Simulation summary

At the PET-OMat-S (machine-learned potential) level, tetragonal ZnMg<sub>4</sub>O<sub>5</sub> (space group I4/mmm) shows a bulk elastic modulus of 155 GPa.

According to BEEF-vdW, orthorhombic Mo<sub>3</sub>Ta (space group Immm) has a near-Fermi-level density of states (DOS, window half-width ≈ 0.4 eV) of 0.540 states/eV per atom.

At the GGA-PBEsol level, trigonal CGe<sub>8</sub>Si<sub>3</sub> (space group P3m1) shows a calculated E<sub>g</sub> of 0.00 eV.

According to WC, BaCuAuF6 (space group C2) has a magnetic moment of 0.00 μB/atom.

According to r²SCAN, Ba2ScAgO4 (space group P4/mmm) has a hole conductivity effective mass (directional harmonic mean) of 0.920 m₀.

According to HSE, Si2CGe (space group Fmm2) (-2.4% uniaxial strain along [001], other dimensions held) has an energy relative to the unstrained structure of 6.631 meV atom⁻¹ and an axial stress under uniaxial loading (tensile positive) of -5.468 GPa.

At the TPSS level, cubic SnPtScLi (space group F-43m) ((001) biaxial strain, ε = +1%) shows a cell volume per atom of 17.3 Å^3/atom.

At the r²SCAN level, tetragonal PtCoY<sub>2</sub>B (space group P4/mmm) ((110) biaxial strain, ε = +3%) shows a length of lattice vector a of 5.034 Å, a lattice parameter c of 3.760 Å, a mass density of 7.727 g/cm³, an average nearest-neighbor distance of 2.387 Å, a shortest Pt–neighbor distance in the first coordination shell of 3.142 Å and a d<sub>max</sub> from Pt to its first coordination shell of 3.142 Å.

At the HSE level, tetragonal WMoS<sub>6</sub> (space group P4/n) shows a cell volume per atom of 26.7 Å^3/atom.

At the HSE level, Ta2Se3 (space group P21/m) shows a cell volume per atom of 20.0 Å^3/atom.

According to HSE, Ca5TeSe4 (space group Immm) (at 1 GPa) has a calculated E<sub>g</sub> of 2.56 eV.

At the GGA-PBEsol level, LuSc2S4 (space group C2/m) (remark: without LO-TO splitting) shows a highest-frequency Γ mode without LO–TO splitting of 350 1/cm.

According to HSE, triclinic TiAg<sub>4</sub>GeS<sub>6</sub> (space group P1) has a highest Γ-point phonon frequency of the simulation cell of 458.2 1/cm and a ΔE<sub>mix</sub> vs. Cc Ag<sub>2</sub>GeS<sub>3</sub> and Cc Ag<sub>2</sub>TiS<sub>3</sub> of -3.388 meV atom⁻¹.

According to DFT-LDA, cubic NiSi<sub>2</sub> (space group Fm-3m) ((001) biaxial strain, ε = +1%) has an in-plane ρλ product of 12.02 10⁻¹⁶ Ω m², a (ρλ)_c of 13.27 10⁻¹⁶ Ω m², an energy relative to the unstrained structure of 1.236 meV atom⁻¹ and a mean in-plane stress σ<sub>∥</sub> (positive = tensile) of 1.619 GPa.

At the r²SCAN level, tetragonal Zr<sub>2</sub>LaKO<sub>6</sub> (space group P4/mmm) (remark: doubtful: two programs disagree under PBEsol) shows a hole conductivity effective mass (directional harmonic mean) of 1.391 m₀.

At the HISS level, orthorhombic Ga<sub>3</sub>InAs<sub>4</sub> (space group Pmm2) shows a lowest Γ-point phonon frequency excluding acoustic modes (imaginary reported as negative) of 65.83 1/cm.